Computed values

We ran LDA on rhombohedral Ga2PBi [R3m] (uniaxial strain ε = -2% along [0001]) and found that its V/N is 24.6 Å³/atom.

We ran PBEsol on V6PN2 [P-31m] (+2.25% shear strain between [11-20] and [1-100]) and found that its density of electronic states g(E) within roughly 0.2 eV on either side of the Fermi level is 0.728 states/eV per atom, its E_strain is 1.368 meV/atom and its τ_shear is 1.619 GPa.